{"compound": "W_Ir at the Σ3 (111)[1-10] STGB in CsCl-type IrAl", "system": "most stable site, one solute atom per 0.62 nm²", "method": "r2SCAN meta-GGA", "distance from the W solute to the nearest Ir atom [Å]": 2.41, "distance from the W solute to the nearest Al atom [Å]": 2.62, "W solute charge from Bader analysis [e]": -1.21, "atomic magnetic moment of the W solute, Hirshfeld partitioning [μ_B]": 0.00, "V_Voronoi of the W solute [Å³]": 15.2}